With DFT (r2SCAN), we obtain for ScRu2In (Fm-3m) an interband ε2 (3 eV) of 18 and an interband ε2 (5 eV) of 7.6. With DFT (r2SCAN), we obtain for YRuRhB2 (I-4m2) an interband ε2 (0.5 eV) of 105, an interband ε2 (0.75 eV) of 44, an interband ε2 (1 eV) of 22, an interband ε2 (1.25 eV) of 14, an interband ε2 (1.5 eV) of 17 and an interband ε2 (2 eV) of 13.